gas-phase dissociative electron attachment e⁻ + ZrCl4(PMe3) → ZrCl3(PMe3) + Cl⁻ / B2GP-PLYP-D3(BJ)//ωB97X-D3(BJ) (remark: not checked against measurements) / thermochemical threshold at 0 K: 1.25 eV
clean W(110) surface, tetrakis(dimethylamido)hafnium adsorbed on a full inhibitor layer of iodoethane (bound by EtI → C2H4* + I* + ½ H2; 2.7 per nm²), 1.48 nm² surface unit cell / r²SCAN+rVV10 / nearest-neighbor distance from the molecule's Hf to inhibitor H: 3.20 angstrom / z-position of the precursor Hf relative to the top heavy atom of the undisturbed layer: 3.4 angstrom / Q_Bader(adsorbate): -0.01 e
TiI_ad → Ti_ad + I_ad on Ti₅Si₃ (0001) (Si/Ti termination) / r²SCAN+rVV10//rev-vdW-DF2 (remark: this method puts whole depositions too far uphill; run without spin, with rev-vdW-DF2's change with spin added; the program warned about an electronic state) / ΔE_rxn (species adsorbed separately): -0.40 eV
amorphous In-Zn-O with In:Zn = 2:1, In atom (neighbours O at 2.08, 2.15, 2.18, 2.22, 2.29 and 2.34 Å; nearest metal In at 3.23 Å; 3.3 Å from the defect) at an O vacancy (charge +2; the missing O was bonded to 3 In and 1 Zn; nearest metals Zn at 1.9 Å, In at 2.1 Å, In at 2.4 Å, In at 2.9 Å and In at 3.3 Å) / LAK ΔSCF on r²SCAN geometries (remark: not checked against measurements; a learned potential made the glass; includes a lasting rearrangement of the glass; without the cell's charged background, about 0.2 eV higher per unit of positive charge) / core-electron binding energy shift ΔCEBE of In 3d from the In mean in the defect-free film: 0.42 eV
reaction SiH2I2* → SiHI2* + H* on Si-terminated CoSi2(111) precovered with 4.0 (Cp) per nm², 1.49 nm² surface supercell / r²SCAN+rVV10//rev-vdW-DF2 (remark: the same calculation in rev-vdW-DF2 missed its lab check on clean surfaces' barriers; the clean surface's cell may differ in width; the clean surface's value is doubtful) / transition-state energy relative to that on the clean surface, both referenced to the gas phase: 0.64 eV
SiBrI₃* on Si-terminated t-MoSi₂(112) / detailed balance with unit sticking on rev-vdW-DF2 (remark: this method missed its lab check on binding energies) / desorption rate constant at 200 °C, log10(k/s⁻¹): 9.0 / desorption rate constant at 300 °C, log10(k/s⁻¹): 10.3 / desorption rate constant at 400 °C, log10(k/s⁻¹): 11.3
Nb₃P (P4₂/n) / optB88-vdW//rev-vdW-DF2 (remark: not checked against measurements) / ΔGf at T = 200 °C (harmonic, reference states: solid Nb, black P): -0.597 eV atom⁻¹ / ΔGf at T = 300 °C (harmonic, reference states: solid Nb, black P): -0.592 eV atom⁻¹ / ΔGf at T = 400 °C (harmonic, reference states: solid Nb, black P): -0.586 eV atom⁻¹
180° domain wall on the (112̄0) plane in wurtzite Al₀.₈₃₃B₀.₁₆₇N, armchair inversion domain wall, one random 240-site supercell / HSE06 on r²SCAN+rVV10 geometries (remark: not checked against measurements) / domain-wall energy: 314 mJ/m² / mean barrier for sideways motion of the flat domain wall by one step: 295 mJ/m²
hexagonal gallium(III) nitride, Si(N), q = -1, C3v / DFT-r2SCAN / average distance between the defect Si atom and 4 neighboring Ga atoms: 2.191 angstrom / total spin magnetic moment: 0 μ_B
amorphous mixed oxide of indium, gallium and zinc in the atomic proportions 3:1:2, O atom (bonded to 4 In; 2.64 Å from the defect) at interstitial H (charge -1; as H on metal; nearest metals In at 1.8 Å, In at 2.0 Å, In at 2.8 Å, In at 3.0 Å and In at 3.4 Å) / HSE06 on r²SCAN geometries (remark: such values missed their lab check; a learned potential made the glass; usually not the lowest form at this charge; includes a lasting rearrangement of the glass) / ¹⁷O C_Q: -1.13 MHz
the gas-phase reaction BCl2(OEt) → BCl2 + OEt / ωB97M-V//PBE0-D3(BJ) (remark: not checked against measurements) / bond dissociation enthalpy, ΔH_298: 570.3 kJ mol⁻¹ / Gibbs free energy of reaction at 298 K and 1 bar: 514 kJ mol⁻¹ / Gibbs free energy of reaction at 500 K and 1 bar: 475 kJ mol⁻¹ / Gibbs free energy of reaction at 700 K and 1 bar: 436 kJ mol⁻¹
a free-standing (110) film of 8 cation layers cut from tetragonal (P42/nmc) Hf0.5Zr0.5O2, indexed on a 3.6 × 3.6 × 5.2 Å cell, Hf and Zr in alternate planes, with 2 H2O taken up on each face per 26 Å² cell / r²SCAN+rVV10 (remark: not checked against measurements; it may have no barrier to the lower form; only metastable) / layer-averaged bond length for cation layer 1 (layer 1 outermost, both faces averaged): 2.192 angstrom / layer-averaged bond length for cation layer 2 (layer 1 outermost, both faces averaged): 2.129 angstrom / layer-averaged bond length for cation layer 3 (layer 1 outermost, both faces averaged): 2.156 angstrom / layer-averaged bond length for cation layer 4 (layer 1 outermost, both faces averaged): 2.149 angstrom
a shorted capacitor of wurtzite GaN (0001) between W(110) electrodes, 8 cation planes thick, bcc W strained to fit the film, single domain, planes counted from the interface that the polarization points away from / r²SCAN+rVV10 (remark: not checked against measurements; an interface reacted) / out-of-plane polar cation–anion displacement δz in cation plane 7: 0.65 angstrom / out-of-plane polar cation–anion displacement δz in cation plane 8: 0.71 angstrom
Cl* + Si₂H₆* → HCl* + SiH₃SiH₂* on Si-terminated tetragonal WSi₂(112) / harmonic transition-state theory on RPBE//rev-vdW-DF2 (remark: a lower path, on which other bonds change too, may exist) / common logarithm of the rate constant of the forward reaction in s⁻¹ per site, at 200 °C and unit coverages: -4.7 / common logarithm of the rate constant of the forward reaction in s⁻¹ per site, at 300 °C and unit coverages: -1.8 / common logarithm of the rate constant of the forward reaction in s⁻¹ per site, at 400 °C and unit coverages: 0.3 / base-10 logarithm of the per-site reverse rate constant in s⁻¹ at 300 °C and unit coverages: 2.7
gas-phase dissociative electron attachment e⁻ + Sn(OH)(OiPr) → Sn(OH)⁻ + OiPr / ωB97M-V//ωB97X-D3(BJ) (remark: not checked against measurements) / thermochemical threshold at 0 K: 2.77 eV
prereaction adduct in the vapor-phase silylation RhCl(CO)₂ + SiH₂Cl₂ → Rh(SiHCl₂)(CO)₂ + HCl, singlet state / ωB97X-D3(BJ) / ΔS(298 K, 1 bar) relative to separated reactants: -168.2 J/(mol K) / rhodium–hydrogen interatomic distance for the additional bond joining the reactants: 1.61 angstrom / Mayer bond order for the additional inter-reactant Rh-H bond: 0.62 / chlorine–silicon interatomic distance for the additional bond joining the reactants: 2.92 angstrom / Mayer bond order for the additional inter-reactant Cl-Si bond: 0.13 / overall charge on the first reactant's atoms by Hirshfeld (stockholder) partitioning: 0.09 e
interstitial H in a stack of orthorhombic Hf0.5Zr0.5O2 between W(001) electrodes with 6.0 more O per nm², 0.9 Å from the electrode's outer plane at interface 2, 7.5×10¹³ per cm² / DFT-HSE06 (remark: one site in one model; not checked against measurements) / formation energy with the electron reservoir at the electrode Fermi level and H₂ molecules as the atomic reservoir: -0.24 eV
ferroelectric Pca2_1 Hf₀.₅Zr₀.₅O₂(111) film sandwiched between Ru(0001) electrodes under short-circuit conditions, ordered alloy, 6 cation layers thick, Ru (hcp) strained to the film's in-plane lattice, single down-polarized domain, abrupt interfaces, polarization zero at cubic fluorite, top interface enriched by 1/2 O per topmost cation / r²SCAN+rVV10 (remark: not checked against measurements) / zero-field Pz of the mid-film structure (cubic fluorite reference): 28.8 μC/cm2 / D at the film center: 27.9 μC/cm2 / out-of-plane strain ε33 at the film's midplane (reference: bulk at the same in-plane lattice): 0.0 % / bulk value of the average out-of-plane cation–anion polar shift: 0.17 angstrom
amorphous Al₂O₃ with 7.2 OH groups/nm², N atom (bonded to H and 2 C, and to Al of the surface) of intact adsorbed HNEt2, coverage = 0.90/nm2 / HSE06 ΔSCF on r²SCAN+rVV10 geometries (remark: not checked against measurements; one small patch, and a learned potential made the glass; the surface is metastable, as it has a lower form) / core-level N 1s binding-energy shift (relative to N bonded to H and 2 C in gaseous HNEt2): 1.27 eV
gas-phase dissociative electron attachment e⁻ + ZrCpBr3 → ZrCpBr2⁻ + Br / B2GP-PLYP-D3(BJ)//ωB97X-D3(BJ) (remark: not checked against measurements; a ground state's spin is unsure) / thermochemical threshold at 0 K: 3.16 eV
wurtzite AlN (P63mc), Sc on Al's site, charge 0 / DFT-r2SCAN (remark: such values missed their lab check, which had only other elements) / mean Al 2p BE shift vs. defect-free bulk in the initial-state approximation (2 atoms 3.1 Å from the defect centre, lower-valued of 2 groups at this distance): -0.07 eV / average initial-state Al 2p core-level shift (CLS, binding-energy scale) from pristine bulk for 4 atoms in the shell 3.1 Å from the defect center, higher in value of the shell's 2 environments: -0.01 eV / initial-state Al 2p BE shift vs. the perfect crystal (avg. of 4 atoms, 3.2 Å from defect center): -0.03 eV / initial-state Al 2p BE shift vs. pristine bulk (one atom, 4.9 Å from defect center): 0.17 eV
clean Co(0001) surface, surface Co atom (bonded to 9 Co, and to O of the adsorbate; 0.2 Å above the adsorbate-free surface's top heavy atom) beside intact adsorbed iPrOH, coverage = 1.19/nm2 / PBEsol ΔSCF on r²SCAN+rVV10 geometries (remark: its calibration, in a metal, may not carry over; about the mean of a spin-split line) / Co 2p3/2 XPS peak position on a Fermi-referenced binding-energy scale calibrated with one measured line: 778.21 eV
reaction ScCp2Cl* + Al* → ScCp2* + AlCl* on Al/Sc-terminated Al3Sc(111) / rev-vdW-DF2 / Sc-Cl bond length in the transition state (breaking bond): 4.34 angstrom / Cl-Al bond length in the transition state (forming bond): 2.79 angstrom / imaginary frequency of the transition state (magnitude, rigid slab): 60 1/cm / net adsorbate charge at the transition state from Bader analysis: -0.17 e / ZPVE correction to the forward barrier height: -0.05 eV
polar o-HfO₂ co-doped on the cation sublattice with Sc (6.25%) and Nb (6.25%), zero external stress, random alloy modelled by one Hf₂₈Sc₂Nb₂O₆₄ SQS / DFT-r2SCAN / mean static dielectric constant at fixed strain: 22.7 / static dielectric constant for E ∥ a (long axis), clamped cell: 20.1 / clamped static relative permittivity along b: 24.9 / clamped static relative permittivity along the polar axis c: 23.3
Al₇InN₈ (Cm), Sb(Al), ordered alloy, Wyckoff position 2a, coordinated by 4 N at an average distance of 1.91 Å, chemical potentials referenced to the elemental phases / rev-vdW-DF2 with HSE06 band edges (remark: not checked against measurements) / ΔHf (EF = E_VBM + Eg/2): 5.64 eV / favored charge state for the Fermi level at the gap center: 2 e
gas-phase dissociation PH(NHMe)2⁺ → P(NHMe)2⁺ + H / ωB97M-V//ωB97X-D3(BJ) (remark: not checked against measurements) / dissociation energy at 0 K: 1.08 eV
an isolated pair of neutral F and Ne atoms, lowest electronic state found, spin-unrestricted / scalar-relativistic r²SCAN / expectation value of S² at a separation of 2.2 Å: 0.75 / expectation value of S² at a separation of 2.4 Å: 0.75
alpha-quartz silicon dioxide (P3₂21), (Ge(Si) + N(O)) complex, charge +1, spin 1, about C1 symmetry, nucleus: Ge with 3 O at 1.70 to 1.71 Å and 1 N at 1.90 Å, part of the defect, 1.9 Å from the atom with the most spin / PBEsol on HSE06 geometries / ⁷³Ge quadrupolar coupling constant: -46.3 MHz / atomic spin population (Voronoi partitioning): -0.003 electrons
HCOOH on Mo(111) / rev-vdW-DF2 (remark: this method missed its lab check on binding energies) / ΔG of adsorption at 200 °C and a pressure of 10 Pa, harmonic adsorbate model: -0.48 eV / ΔG of adsorption at 300 °C and a pressure of 10 Pa, harmonic adsorbate model: -0.22 eV / ΔG of adsorption at 400 °C and a pressure of 10 Pa, harmonic adsorbate model: 0.04 eV
low-density amorphous structure of InGaZnO₄ at 4.75 grams per cubic centimetre, Ga atom (neighbours O at 1.80, 1.83, 1.89 and 1.91 Å; nearest metal Zn at 3.04 Å; 2.96 Å from the defect) at interstitial H (charge 0; as H on metal; nearest metals In at 1.8 Å, Ga at 3.0 Å, Ga at 3.6 Å, Zn at 3.6 Å and Zn at 4.3 Å) / DFT-r2SCAN (remark: a learned potential made the glass; the structure isn't a minimum in HSE06; this method's Ga and In couplings were 30 to 70% too small in two measured radicals; the isotropic part lacks core polarization; this form is never the stable one in HSE06) / ⁶⁹Ga isotropic hyperfine coupling constant: -36.5 MHz / principal hyperfine parameter Aii(⁶⁹Ga), smallest by absolute value: -34.6 MHz / principal ⁶⁹Ga hyperfine coupling constant of intermediate magnitude: -37.1 MHz / ⁶⁹Ga HFC tensor principal value of greatest magnitude: -37.7 MHz
t-phase ZrO₂ (space group P42/nmc) with 3.12 cation% Mg and 6.25 cation% Nb, zero external stress, random alloy modelled by one Zr₂₉Nb₂MgO₆₄ SQS / r²SCAN+rVV10 (remark: not checked against measurements) / calculated electronic band gap (counting any defect levels): 3.87 eV
reaction Mo((CH3)3CN)(NH)* → Mo((CH3)3CN)N* + H* on Mo/N-terminated β-Mo2N(001) / harmonic transition-state theory on RPBE//rev-vdW-DF2 (remark: the program warned about an electronic state) / decadic logarithm of the forward rate coefficient in s⁻¹ at 200 °C: -1.4 / decadic logarithm of the forward rate coefficient in s⁻¹ at 300 °C: 1.1 / decadic logarithm of the forward rate coefficient in s⁻¹ at 400 °C: 2.9 / base-10 logarithm of the per-site reverse rate constant in s⁻¹ at 300 °C and unit coverages: 4.5